DFT results

Q: What does Boltzmann equation in PET-OMat, on a structure that the potential relaxed and DFT didn't give for PbFe2O4 (space group Ama2, no. 40) (temperature: 300)?
A: The direction-averaged lattice thermal conductivity at 300 K from the phonon BTE with a machine-learning interatomic potential is 1.15 W/mK, the κL along the highest-κL direction (BTE, MLIP, 300 K) is 1.43 W/mK, the lowest directional lattice thermal conductivity at 300 K from the Boltzmann transport equation with a machine-learning interatomic potential is 0.94 W/mK, the highest-to-lowest directional ratio of lattice thermal conductivity κl at 300 K obtained by solving the BTE with a machine learning potential (MLP) is 1.52, the isotropic average of κl at 300 K in the absence of isotopic disorder (MLFF-based Boltzmann transport calculation) is 1.15 W/mK and the mean relative phonon linewidth at 300 K (BTE, machine-learning potential) is 4.88 %.

Q: What does Boltzmann equation in r2SCAN+U give for CaTi2O4-type MgCr2O4 (remark: without scattering by spins)?
A: The average κ_lat (r2SCAN+U, 600 K) is 5.70 W/mK.